First-principles data

O vacancy decorated with 2 F atoms near the amorphous HfO$_{2}$/amorphous InGa$_{3}$Zn$_{2}$O$_{8}$ interface (1.0 Å into the amorphous HfO2 from interface 1) was studied in r2SCAN (remark: one site in one model; includes a wider rearrangement of the stack; a lower structure may be missing; not checked against measurements), where its energy change on passivation, atoms exchanged with F$_{2}$ molecules, Fermi level at midgap of amorphous InGa$_{3}$Zn$_{2}$O$_{8}$ (negative if exothermic) equals -6.33 eV and its passivation energy, 2 HF in and H$_{2}$ out, exothermic < 0, Fermi level at amorphous InGa$_{3}$Zn$_{2}$O$_{8}$ mid-gap equals -0.70 eV.

Within r2SCAN, the N–N complex (N$_{i}$–N$_{i}$) in diamond cubic Si (charge 0, C2h symmetry, local vibrational mode: the 7th highest of 8, mostly of atoms other than the defect's N and N) is found to have a Δω$_{harm}$ (¹⁴N → ¹⁵N at both defect N sites) of -0.7 cm^-1.

Within rev-vdW-DF2, the band of the Si-H stretch of SiH bonded to three C (mixed with the Si-H stretch of SiH3 bonded to C; the lower in wavenumber of 2 such; 2 modes per cell) at the reacting site after the step SiH4(g) → SiH3* + H* (at two bonded surface atoms (bare Si and bare C)) on otherwise H-covered 4H-SiC(11-20) (1.1 nm² cell) (remark: the product may have lower forms) is found to have an average length of the stretching bonds of 1.501 Å.

An O atom (bonded to 3 In and 1 Ga; 2.54 Å from the defect) at an O vacancy (charge 0; the missing O was bonded to 1 In, 1 Ga and 1 Zn; nearest metals Ga at 1.5 Å, Zn at 1.7 Å, In at 2.3 Å, Zn at 3.0 Å and Zn at 3.2 Å) in amorphous InGaZnO4 of low density (5.24 g/cm³) was studied in HSE06 on r²SCAN geometries (remark: such values missed their lab check; a learned potential made the glass; the structure isn't a minimum in HSE06), where its ¹⁷O quadrupole coupling C_Q (eQV_zz/h) equals -3.84 MHz.

Within r²SCAN+rVV10, polar Pca2₁ HfO$_{2}$ containing Sc on 6.25% of cation sites together with compensating O-site vacancies on 1.56% of O sites ((001) film at 0% biaxial strain, one quasi-random Hf30Sc2O63 cell, single domain, axis 1 the long one and 3 along the polarization as counted from fluorite) (remark: not checked against measurements) is found to have an elastic constant C$_{44}$ of 92 GPa, an elastic constant C$_{55}$ of 91 GPa and an elastic constant C$_{66}$ of 129 GPa.

Within RPBE, Cu diffusion in bulk hcp Ru (remark: the same calculation in r2SCAN missed its lab check) is found to have a Cu_Ru–V_Ru pair migration barrier of 1.98 eV.

Within r²SCAN+rVV10, Y,Ta-codoped polar orthorhombic ZrO$_{2}$ (Pca2₁) with 6.25% Y and 6.25% Ta on the cation sites ((001) film at -2% biaxial strain, one quasi-random Zr28Y2Ta2O64 cell, uniform polarization reversal through the tetragonal structure) (remark: this method missed its lab check; real films switch at far lower fields) is found to have an intrinsic coercive field from the maximum slope of the switching path, forward of 11.2 MV/cm and an intrinsic E$_{c}$ from the steepest slope of the path (backward) of 10.0 MV/cm.

B migration by the interstitial mechanism in WSi2 in I4/mmm (in the fastest direction, along [001]) was studied in RPBE + harmonic transition-state theory on rescaled r²SCAN geometries and vibrations (remark: not checked against measurements; most of the impurity would be trapped at vacancies, so a measured diffusivity would be lower), where its log10 of the diffusion coefficient in m²/s at 100 °C equals -27.8, its log10 of the diffusion coefficient in m²/s at 400 °C equals -18.1, its log10 of the diffusion coefficient in m²/s at 800 °C equals -13.6, its apparent activation energy of the diffusion coefficient at 400 °C equals 1.62 eV and its log10 of the diffusion pre-exponential factor D$_{0}$ (m²/s) at 400 °C equals -6.0.

The reaction O-H* + AlMe2(OiPr) → O-AlMe2* + iPrOH (AlMe2(OiPr) = isopropoxodimethylaluminium) on amorphous SiO2 with 4.1 OH per nm² (1.45 nm² cell, gas at 10 Pa) was studied in transition-state theory on r²SCAN+rVV10 (remark: this method missed its lab check on sticking probabilities; an upper limit; no saddle was found; one patch of a glass that a learned potential made; the slab has a lower form), where its log10 of the reactive sticking coefficient at 250 °C equals 0.0.

C on O's site next to N on O's site in β-Ga2O3 in C2/m (charge 0, spin 1/2, on the O site with 3 Ga at a mean 1.87 Å and the O site with 3 Ga at a mean 1.87 Å, about Cs symmetry, nucleus: N with 1 C at 1.43 Å and 3 Ga at 1.97 to 2.06 Å, part of the defect, 1.43 Å from the atom with the most spin) was studied in PBEsol on HSE06 geometries (remark: this charge is never the stable one; the sign means little, as η is near 1), where its ¹⁴N quadrupole coupling constant e²qQ/h equals -1.76 MHz.

Within r2SCAN, Ge at the Σ3 (112)[1$\bar{1}$0] symmetric tilt grain boundary of bcc Mo (one solute atom per 0.73 nm²) (remark: not checked against measurements) is found to have a ΔE$_{seg}$,FS from substitutional bulk Mo, minimum-energy site on either fracture surface, negative if bound of -1.95 eV.

Within a collision-limit estimate on CCSD(T)//PBE0-D3(BJ), the gas-phase reaction NbCl4(NCO) → NbCl4 + NCO (remark: not checked against measurements) is found to have a log₁₀ of the upper-bound high-pressure-limit rate coefficient in s⁻¹ at 200 °C of -14.5, a log₁₀ of the upper-bound high-pressure-limit rate coefficient in s⁻¹ at 300 °C of -8.7 and a log₁₀ of the upper-bound high-pressure-limit rate coefficient in s⁻¹ at 400 °C of -4.6.

Within PBE0-D3(BJ)//ωB97X-D3(BJ), the gas-phase dissociative ionization e⁻ + MoOF2 → MoOF + F⁺ + 2 e⁻ (remark: not checked against measurements) is found to have a thermochemical onset at 0 K of 22.87 eV.

Within LAK on r²SCAN geometries, an O atom (bonded to 1 In and 3 Zn; 3.54 Å from the defect) at an O vacancy (charge +2; the missing O was bonded to 4 Zn; nearest metals Zn at 2.1 Å, Zn at 2.5 Å, Zn at 2.6 Å, Zn at 2.7 Å and Zn at 3.7 Å) in a-InZnO (In:Zn = 1:5) (remark: such values missed their lab check; a learned potential made the glass; includes a lasting rearrangement of the glass) is found to have a ¹⁷O quadrupole coupling C_Q (eQV_zz/h) of 3.26 MHz.

the gas-phase reaction MoH2Cp2 + Si(OH)(NH2)3 → MoH2(OSi(NH2)3)Cp + CpH (second reactant: a molecular model of a silanol on nitride; surface modeled: silicon nitride) was studied in transition-state theory with Eckart tunneling on PW6B95-D3(BJ)//ωB97X-D3(BJ) (remark: not checked against measurements), where its log10 k$_{HPL}$ at 100 °C (k in cm³/molecule/s) equals -38.8, its log10 k$_{HPL}$ at 200 °C (k in cm³/molecule/s) equals -34.1, its log10 k$_{HPL}$ at 300 °C (k in cm³/molecule/s) equals -31.1 and its log10 k$_{HPL}$ at 400 °C (k in cm³/molecule/s) equals -28.9.

A P atom occupying a Ge lattice site (PGe) in rutile GeO$_{2}$ was studied in DD-RSH-CAM, where its shortest P–O separation, defect charge +1 equals 1.71 Å and its off-centre displacement of the P atom at charge +1 equals 0.00 Å.

Within HSE06, the vacancy–F complex (VAl–FO) in alpha-Al$_{2}$O$_{3}$ in R$\bar{3}$c (charge -1, spin 1/2, about C1 symmetry, nucleus: O with 3 Al at 1.87 to 1.94 Å, with the most spin) is found to have a p-orbital spin population in the atom's PAW sphere of 0.651 electrons.

the conversion of [Ru(H$_{2}$O)$_{6}$]²⁺ to dissolved [Ru(C$_{2}$O$_{4}$)(H$_{2}$O)$_{4}$] in water with uptake of one C$_{2}$O$_{4}$²⁻ and loss of 2 H$_{2}$O (ligand, in any protonation state: oxalate) was studied in DLPNO-CCSD(T)/CBS//B3LYP-D4 plus ωB97M-V/SMD solvation with no outer waters (remark: the same calculation in ωB97M-V/SMD missed its lab check; the method's mean absolute error on like measurements is 9.5 log units), where its log10 K$_{assoc}$ at T = 25 °C equals 17.7.

The reaction Si-H + H2S → Si-SH + H2 of one molecule with one Si-H bond in Si$_{44}$N$_{62}$H$_{26}$ model of a-SiN:H with 20% hydrogen content (at one 1.47 Å bond picked for a low transition state, with the attacked Si bonded to 1 H and 3 N, and the leaving H to 1 Si) was studied in r²SCAN on r²SCAN+rVV10 geometries (remark: not checked against measurements; the glass is a bond-switching model), where its pre-reaction complex (PRC) formation energy from the free gas molecule and the empty glass host equals -0.40 eV.

the reaction CH$_{2}$NC* + O* → CHNC* + OH* on the Ni(111) surface was studied in r²SCAN+rVV10//rev-vdW-DF2 (remark: the same calculation in rev-vdW-DF2 missed its lab check), where its activation energy relative to the separately adsorbed reactants equals 1.25 eV.

Ta(NH$_{2}$)I$_{3}$(ads) → Ta(NH$_{2}$)I$_{2}$(ads) + I(ads) on ε-TaN(10$\bar{1}$1) (N termination) was studied in harmonic transition-state theory on rev-vdW-DF2 (remark: this method missed its lab check on barriers; further bonds break past the saddle), where its 200 °C forward rate constant, log10(k/s⁻¹) equals 12.0, its 300 °C forward rate constant, log10(k/s⁻¹) equals 12.0, its 400 °C forward rate constant, log10(k/s⁻¹) equals 12.1 and its log10 of the reverse rate coefficient in s⁻¹ per surface site at 300 °C, for unit coverages of the reacting species equals 7.3.

Within PBEsol on HSE06 geometries, a vacancy of N next to interstitial H in beta-Si3N4 in P63/m (charge -1, spin 1/2, on the N site with 3 Si at a mean 1.74 Å, about C1 symmetry, nucleus: H with 2 Si at 1.58 to 1.71 Å, part of the defect, 1.58 Å from the atom with the most spin) (remark: this charge is never the stable one) is found to have an A$_{iso}$(¹H) of 22.1 MHz, an electron–nuclear dipolar coupling A$_{dip}$ of ¹H (A∥ = A$_{iso}$ + 2A_dip) of -6.66 MHz and a net unpaired spin inside the atomic Voronoi polyhedron of 0.084 electrons.

wurtzite Ga0.75Sc0.25N with compensating vacancies on 2.08% of the cation sites and compensating vacancies on 2.08% of the N sites (stress-free, one quasi-random Ga35Sc12N47 cell, lowest unconstrained path found for polarization reversal in 48 formula units) was studied in r²SCAN+rVV10, where its transition-state cell volume normalised by the number of cation sites equals 24.58 Å^3, its c/a at the transition state equals 1.603 and its calculated band-gap energy (at the transition state) equals 1.66 eV.

The removal of one surface atom as CuI2(g) on initially bare Cu(100), after adsorbing 11.8 I per nm² (1.01 nm² cell) was studied in RPBE//r²SCAN+rVV10 (remark: not checked against measurements; a rebuilt layer, which a real surface needn't reach; an upper bound), where its energy cost of removal at the easiest site found, with any ligands abstracted from the surface equals -0.04 eV.